At the DFT (PBEsol) level, a neutral Sb vacancy (next to 2 Se and 4 Te) in Sb4Se3Te3 [P-1] (30-atom cell) shows a mean radial shift ⟨Δr⟩ of the defect's first neighbours (negative if inward) of -0.040 Å and a maximum change in position of a host atom of 0.238 Å.